Calculated properties

CoAl3O6 (#146)
functional: hybrid DFT (HSE06)
calculated band gap: 4.77 eV

titanium sesquisulfide (Ti2S3) (#12)
functional: DFT (r2SCAN)
bulk modulus: 85 GPa

AlB2-type BaGa2
functional: the RPA on formation and cohesion (on r²SCAN's orbitals)
cohesive energy by the RPA: 2.95 eV per atom
formation energy by the RPA: -0.532 eV per atom

ScCdIn2 (#123), (111) face
functional: r²SCAN+rVV10
surface energy: 1.12 J/m²

LiAsTeO6 (#149)
functional: DFT (r2SCAN)
density: 5.04 g/cm³
energy above competing phases: -5 meV/atom
cohesive energy: 4.01 eV/atom

Th2S3-type titanium sesquioxide
functional: an optimally tuned hybrid (PBE-based)
calculated excess of the least direct gap over the band gap, by the optimally tuned hybrid: 0.09 eV
tuned share of exact exchange at short range: 4.2 %
spread of the Wannier function that it's tuned on: 5.24 Å²

Al4SiO8 (#4)
functional: hybrid DFT (HSE06)
calculated band gap: 6.09 eV
measured: Al4SiO8 (mullite, Pbam): band gap 7.7 eV (single crystal, electron energy loss)

AlHf4N3 (#221)
functional: DFT (r2SCAN)
volume: 13.6 Å³ per atom

FeVMoO7 (#2)
functional: r²SCAN+U
calculated least direct gap: 2.74 eV

swedenborgite BaCaFe4O7 (#33)
functional: r²SCAN+U
volume: 14.0 Å³ per atom

Ag2InGaTe2Se2 (#5)
functional: r²SCAN+rVV10
shear modulus: 14 GPa
Young's modulus: 39 GPa

Na8As2Te (#71)
functional: DFT (r2SCAN)
formation energy: -0.68 eV per atom

Hf4ON (#14)
functional: derived from r²SCAN and from the RPA on formation and cohesion (on r²SCAN's orbitals)
disagreement between the RPA's formation energy and the functional's: 0.086 eV per atom

diaspore (aluminium oxyhydroxide) (#62)
functional: r²SCAN+rVV10
magnetic moment: 0.00 μB per atom

cesium aluminate (CsAlO2) (#227)
functional: G0W0 with the Bethe-Salpeter equation (from r²SCAN)
calculated optical gap by G0W0 and the Bethe-Salpeter equation: 6.81 eV
energy of the lowest direct exciton by G0W0 and the Bethe-Salpeter equation: 6.82 eV
calculated binding energy of the exciton that the optical gap counts: 0.60 eV

TiPdSi (Pnma)
functional: PBEsol+DMFT at 600 K with a fixed double counting, paramagnetic
paramagnet's gap by DMFT: 0.0 eV
mass enhancement by DMFT: 1.18
electronic heat capacity coefficient γ by DMFT, per formula unit: 1.0 mJ/(mol K²)
largest instantaneous local moment along one axis by DMFT: 1.63 μB
paramagnet's largest lasting local moment along one axis by DMFT: 0.09 μB

Hf2CoAs (P21/m), (012) surface
functional: DFT (r2SCAN)
surface energy: 1.59 J/m²

Bi5Al2O12 (#12)
functional: DFT (r2SCAN)
calculated band gap: 0.00 eV

quadruple perovskite AgCu3V4O12, (310) face
functional: DFT (r2SCAN)
surface energy: 0.73 J/m²

Ca2ZrTiSi2O10 (P-1)
functional: DFT (r2SCAN)
bulk modulus: 126 GPa

ordered GaSb0.5P0.5 (#122)
functional: r²SCAN+rVV10
bulk modulus: 71 GPa

NbBO4 (I41/amd), (101) surface
functional: DFT (r2SCAN)
surface energy: 0.90 J/m²

Sc3MgCo2 (#166)
functional: DFT (r2SCAN)
magnetic moment: 0.00 μB per atom

Tutton salt K2Cu(SO4)2·6H2O
functional: r²SCAN+U+rVV10
remark: the magnetic order is undecided
magnetic moment: 0.03 μB per atom